1. a-SiO<sub>2</sub> with 4.1 surface OH sites per nm², band of the wag of CH2 bonded to C and N (2 modes per cell) at the reacting site after the step O-H* + SiMe3(NC4H8) → O-SiMe2(NC4H8)* + CH4, 1.5 nm² cell: r2SCAN+rVV10 (remark: not checked against measurements; one small patch, and a learned potential made the glass; the product may have lower forms) infrared intensity I<sub>⊥</sub> (per cell, field perpendicular to the surface plane) 0.1 km/mol